Computed values

compound  symmetry  functional  remark  mixing energy relative to ScPt$_{2}$Zn$_{3}$ and YPt$_{2}$Zn$_{3}$ in the P6/mmm structure [meV atom⁻¹]
YScPt$_{4}$Zn$_{6}$  Immm  WC  doubtful: it includes the strain energy of another functional's geometry  3.779